Ge1 Nb1 Ni1 in #129
functional: optB86b-vdW
volume: 14 Å^3/atom

ordered MgS0.25Se0.75 in #160
functional: PET-MAD-S 1.6 (machine-learned potential)
volume: 25 Å^3/atom

Rh2 Ti1 in #65
functional: LDA
volume: 14 Å^3/atom

Ag2 Ge1 Hg1 Te4 in #82, +1.5% biaxial strain in the (001) plane
functional: r²SCAN+D3(BJ)+SOC
volume: 32 Å^3/atom